At the r2SCAN+rVV10 level, the reaction Hf(NEtMe)4 → Hf(NEtMe)3* + NEtMe* (dissociative adsorption) on adsorbate-free (10-10) surface of wurtzite-type ZnO (surface supercell of 1.34 nm²) shows a zero-point vibrational energy (ZPVE) correction to the adsorption energy of the reactant before it reacts of 0.01 eV.